First-principles data

crystal, case, method, remark, length of the shortest silicon–germanium bond [Å], longest Si–Ge bond length [Å], distance from surface Si to the bonded N atom of the adsorbate [Å]
bare Si₀.₅Ge₀.₅(100) slab with surface dimers buckled in a p(2 × 2) pattern, "surface Si atom (bonded to 3 Ge, and to N of the adsorbate; 0.3 Å below the adsorbate-free surface's top heavy atom) beside intact adsorbed SiMe3(NHSiMe3), coverage 0.82 per nm²", r2SCAN+rVV10, one random arrangement of the alloy, 2.44, 2.49, 2.00